Calculated properties

Calculations on the band of the O-H stretch of hydrogen-bonded OH bonded to two Hf (one mode per cell) at the reacting site before the step OH* + CF3COOH → O2CCF3* + H2O on hydroxylated monoclinic HfO2(-111), with 2.3 terminal OH and 2.3 bridging OH per nm² (1.3 nm² cell) with DFT (PBEsol) yield a mean length of the bonds involved in the stretch of 1.030 Å.
With RPBE//r²SCAN+rVV10, we obtain for the etch step XeF2(g) → F (on 1 Ir) + XeF (near the surface, with no covalent bond to it) (XeF2 breaking its Xe-F bond) on clean (110) surface of IrO2 (periodic surface cell, 1.20 nm² in area) (remark: not checked against measurements; its electronic state is in doubt) a ΔE from the separated reactants to the product of -1.92 eV.
With HSE06+D3(BJ)//r²SCAN+rVV10, we obtain for a 4-atom aluminum nucleus on the surface of monolayer MoS2 (before reaction with the surface) (remark: the same calculation in r2SCAN+rVV10 missed its lab check) an energy of the heaped or upright form less the flat-lying form of 0.72 eV.
With DLPNO-CCSD(T)/CBS//B3LYP-D4 plus ωB97M-V/SMD solvation, we obtain for Si–Si bond scission in Si(SiH3)(OH)2-SiH3 (Si cluster model) by aqueous HF in the presence of HCl (extra explicit H2O: 3, etchant: 1 mol/L, preassociated, mechanism: associative) (remark: this method missed its lab check) a relative Gibbs energy of the pre-reactive complex (25 °C, separated reactants as zero) of 18.8 kJ/mol, a ΔG_TS1 referenced to the separate reactants (Si–F bond making and H transfer, T = 25 °C) of 72.2 kJ/mol, a free energy ΔG of the reaction intermediate referenced to infinitely separated reactants (adduct, 25 °C) of 63.3 kJ/mol, a Gibbs energy at 25 °C of the second activated complex (Si–Si bond scission and 2 hydrogen transfers) taking the separated reactants as zero of 90.1 kJ/mol and a G_rel of the product complex (25 °C, reference: infinitely separated reactants) of -113.3 kJ/mol.
With r²SCAN ΔSCF, we obtain for a Hf atom (bonded to 7 O at 2.03 to 2.82 Å; 3.0 Å from the defect's centre; 2.8 Å into the amorphous HfO2 from the electrode's outer plane) at F on N's site (in the electrode's outer plane) in a stack of amorphous HfO2 between TiN(001) electrodes with 5.2 more O per nm² (remark: atoms' shifts narrowly missed their lab check; one small model of the interface; the stack has a lower, rebuilt form; includes a wider rearrangement of the stack; atoms move off their sites; a final state screened by an electron from the metal, up to 1 eV under the poorly screened one; the frozen core made Hf's shifts 21% too large in test molecules) a Hf 4f core-level shift relative to the same atom in the defect-free structure of 0.02 eV.
With optB88-vdW//r²SCAN+rVV10, we obtain for an inhibitor layer of (3-aminopropyl)triethoxysilane (bound by APTES + H* → SiC7H18NO2* + C2H6O) on methylated amorphous SiO2 (a model of SiOCH), with 2.8 Si-CH3 and 1.4 OH per nm² (1.45 nm² cell) (remark: r2SCAN+rVV10 missed its lab check on layers' densities and losses; another form might fill its gaps; one patch of a glass that a learned potential made; the slab may have a lower form; this layer may not form) a stepwise reaction energy per added molecule for a coverage increase from 0 to 0.7 molecules/nm² of -1.16 eV and a stepwise reaction energy per added molecule for a coverage increase from 0.7 to 1.4 molecules/nm² of 0.18 eV.
Calculations on an O atom (bonded to 1 Ga and 2 Zn; to 1 Ga and 3 Zn without the defect; 2.46 Å from the defect) at an O vacancy (charge 0; the missing O was bonded to 1 In and 2 Ga; nearest metals Ga at 1.7 Å, In at 2.0 Å, Ga at 2.1 Å, Ga at 3.0 Å and Zn at 3.3 Å) in a-InGaZnO4 model prepared by cooling at 270 K/ps with r2SCAN meta-GGA (remark: such values missed their lab check; a learned potential made the glass; the sign means little, as η is near 1) yield a ¹⁷O quadrupole coupling constant (C_Q) of 4.10 MHz and a quadrupolar asymmetry parameter η_Q of 0.91.
With rev-vdW-DF2, we obtain for surface-bound SiBrI2 on silicon-terminated NbSi2(10-12) a net adsorbate charge (Bader partitioning of the electron density) of -0.45 e, a ΔΦ upon adsorption (1 adsorbate per 1.53 nm²) of 0.10 eV and an ω_max of the adsorbate (harmonic) of 383 1/cm.